Crystal; Symmetry; Case; Method; Computed smallest direct gap [eV]
ZrSi3O8; R3m; fixed GeSi3O8 cell; PBEsol; 4.667
CsLiSO; P3m1; -; GW (G0W0@PBE); 2.478
MgSnO2; P4mm; pressure: 4 GPa; LDA; 1.690
GeSb2Te4; -; sheet, +0.75% biaxial strain in its plane; PBEsol; 0.504
Sc3BN4; P3m1; -; GW (G0W0@PBE); 3.289
ordered GeS0.25Se0.75; Pm; -; LDA; 0.930
MgZn5O6; Cm; biaxially strained by +1.6% in the (001) plane; vdW-DF-cx; 1.272
ordered Sn0.5Si0.5O2; Cmmm; under biaxial strain of +2.4% in the (001) plane, other dimensions fixed; HSE06; 3.154